With DFT (PBEsol), we obtain for ordered CdSe0.5Te0.5 in Pmn21 a formation energy of -0.46 eV/atom.
With r2SCAN meta-GGA, we obtain for Au3 Bi1 Sb2 Sn3 in P1 a formation energy of 0.01 eV/atom.
With DFT (PBEsol), we obtain for In1 Ti3 in Pm-3m a formation energy of -0.17 eV/atom.
With HSE06 hybrid DFT, we obtain for Cr1 Mg2 N4 Sr1 in Pmn21 a formation energy of -0.63 eV/atom.